{"formula": "film of a-Si0.8B0.2O1.9 on GaN", "xc": "r2SCAN with hybrid band edges", "remark": "a learned potential made the glass", "hole barrier [eV]": 2.76}
{"formula": "ZnS (110)–ZrC interface", "xc": "r2SCAN with HSE06 band edges", "remark": "this method failed a lab check: a barrier's change between two contacts on one III–V crystal; this method failed a lab check: a barrier's change between two nitrides or other such compounds on Si or Ge", "electron barrier [eV]": 1.07, "hole barrier [eV]": 2.29}
{"formula": "ordered CdSn0.5Ge0.5N2", "sg": "I-4", "xc": "r2SCAN", "formation energy [eV per atom]": 0.02}
{"formula": "RuGa2 (001) (Fddd) covered by BaS3 (100) (P-421m)", "xc": "r2SCAN+rVV10", "work of separation [J/m²]": 1.57, "shortest distance across [Å]": 2.34, "interface dipole [eV]": 0.738}
{"formula": "DyCl3 (001) (Cmcm)/BN (110) (F-43m) heterojunction", "xc": "r2SCAN+rVV10 with HSE06 band edges", "remark": "4f levels left out", "valence offset (film less substrate) [eV]": -0.802, "conduction offset (film less substrate) [eV]": -1.81}
{"formula": "Tl2Ge2O7(110)", "sg": "Imma", "xc": "r2SCAN", "remark": "may be polar", "surface energy [J/m²]": 1.18}
{"formula": "AlN/InxAl1−xN (x = 0.125) grown on In0.03Ga0.97N(0001)", "xc": "HSE06 + spin-orbit coupling", "remark": "this method failed a lab check: barrier for holes", "hole barrier from the first layer into the second [eV]": 0.0547}
{"formula": "WTe3O12", "sg": "R-3c", "xc": "r2SCAN+rVV10", "density [g/cm³]": 6.81, "energy above competing phases [meV/atom]": 9, "cohesive energy [eV/atom]": 4.47}